DFT results

Ga₃Ni₂Sr (Cmcm) by DFT-r2SCAN → nearest-neighbour bond length d(Ni–Ga) 2.39 Å, nearest-neighbour bond length d(Sr–Ga) 3.18 Å
In₅TiZr₆ (P2/m) by DFT-r2SCAN → nearest-neighbour bond length d(Zr–In) 3.06 Å, nearest-neighbour bond length d(Zr–Ti) 3.08 Å
VTiRbBr₆ (C2/c) by r2SCAN+U+rVV10 → nearest-neighbour bond length d(Ti–Br) 2.59 Å, nearest-neighbour bond length d(V–Br) 2.63 Å, nearest-neighbour bond length d(Rb–Br) 3.36 Å
SnRu₅Hf₄ (P4/mmm) by DFT-r2SCAN → nearest-neighbour bond length d(Hf–Ru) 2.78 Å, nearest-neighbour bond length d(Ru–Sn) 2.78 Å
CaLaCuFeO6 (Pc) by r2SCAN+U → nearest-neighbour bond length d(Fe–O) 1.90 Å, nearest-neighbour bond length d(Cu–O) 1.99 Å, nearest-neighbour bond length d(Ca–O) 2.37 Å, nearest-neighbour bond length d(La–O) 2.42 Å
shandite-type Tl₂Pd₃S₂ by DFT-r2SCAN → nearest-neighbour bond length d(Pd–S) 2.34 Å, nearest-neighbour bond length d(Pd–Tl) 2.91 Å
BiNa₂Rb (Pmmn) by r2SCAN+rVV10 → nearest-neighbour bond length d(Na–Bi) 3.21 Å, nearest-neighbour bond length d(Rb–Na) 3.84 Å
Sn₂Ga₃PdCa₃ (P6̄2m) by DFT-r2SCAN → Ga–Ga nearest-neighbor distance 2.77 Å, nearest-neighbour bond length d(Pd–Ga) 2.77 Å, nearest-neighbour bond length d(Ga–Sn) 2.89 Å, nearest-neighbour bond length d(Ca–Pd) 2.92 Å
Ga₃AgLa₂ (Fmmm) by DFT-r2SCAN → Ga–Ga nearest-neighbor distance 2.50 Å, nearest-neighbour bond length d(Ag–Ga) 2.63 Å, nearest-neighbour bond length d(La–Ag) 3.28 Å
Li10B14O25Br2 (F23) by DFT-r2SCAN → nearest-neighbour bond length d(B–O) 1.37 Å, nearest-neighbour bond length d(Li–O) 1.96 Å, nearest-neighbour bond length d(Li–Br) 2.50 Å
Ti₃CuLa₂O₁₀ (I4̄m2) by DFT-r2SCAN → nearest-neighbour bond length d(Ti–O) 1.79 Å, nearest-neighbour bond length d(Cu–O) 1.98 Å, nearest-neighbour bond length d(La–O) 2.50 Å
MnNaRbS₃ (P1̄) by r2SCAN+rVV10 → nearest-neighbour bond length d(Mn–S) 2.22 Å, nearest-neighbour bond length d(Na–S) 2.76 Å, nearest-neighbour bond length d(Rb–S) 3.23 Å
ordered Y₂Te₂.₅Se₀.₅ (C2/m) by r2SCAN+rVV10 → nearest-neighbour bond length d(Y–Te) 2.94 Å, nearest-neighbour bond length d(Y–Se) 3.03 Å
PuAgNaI₆ (P312) by r2SCAN+U → nearest-neighbour bond length d(Pu–I) 3.02 Å, nearest-neighbour bond length d(Ag–I) 3.06 Å, nearest-neighbour bond length d(Na–I) 3.22 Å
GaIr₅V₄ (P4/mmm) by DFT-r2SCAN → nearest-neighbour bond length d(V–Ir) 2.63 Å, nearest-neighbour bond length d(Ir–Ga) 2.65 Å
Sn₆Fe₆Mg (P6/mmm) by DFT-r2SCAN → Fe–Fe nearest-neighbor distance 2.69 Å, nearest-neighbour bond length d(Fe–Sn) 2.69 Å, nearest-neighbour bond length d(Mg–Sn) 2.95 Å
Tl₂Li₅ (R3̄m) by DFT-r2SCAN → nearest-neighbour bond length d(Li–Tl) 2.81 Å, Li–Li nearest-neighbor distance 2.84 Å
LiRhP4O12 (C2/c) by DFT-r2SCAN → nearest-neighbour bond length d(P–O) 1.45 Å, nearest-neighbour bond length d(Li–O) 1.91 Å, nearest-neighbour bond length d(Rh–O) 2.02 Å
InBa₃Se₄Cl (I4/mcm) by r2SCAN+rVV10 → nearest-neighbour bond length d(In–Se) 2.55 Å, nearest-neighbour bond length d(Ba–Se) 3.10 Å, nearest-neighbour bond length d(Ba–Cl) 3.24 Å
Cs2HgNbCl6 (C2/m) by r2SCAN+rVV10 → nearest-neighbour bond length d(Nb–Cl) 2.42 Å, nearest-neighbour bond length d(Hg–Cl) 3.47 Å, nearest-neighbour bond length d(Cs–Cl) 3.54 Å
TlAgMoO4 (P21/m) by DFT-r2SCAN → nearest-neighbour bond length d(Mo–O) 1.75 Å, nearest-neighbour bond length d(Ag–O) 2.37 Å, nearest-neighbour bond length d(Tl–O) 2.48 Å
Zn₂Ni₉Ca (P4/mbm) by DFT-r2SCAN → Ni–Ni nearest-neighbor distance 2.26 Å, nearest-neighbour bond length d(Ni–Zn) 2.57 Å, nearest-neighbour bond length d(Ca–Ni) 2.94 Å
Al₂InTlBr₈ (R3̄) by r2SCAN+rVV10 → nearest-neighbour bond length d(Al–Br) 2.29 Å, nearest-neighbour bond length d(In–Br) 3.33 Å, nearest-neighbour bond length d(Tl–Br) 3.55 Å
In₅Nb₂ (P4/mbm) by DFT-r2SCAN → nearest-neighbour bond length d(Nb–In) 2.96 Å, In–In nearest-neighbor distance 2.98 Å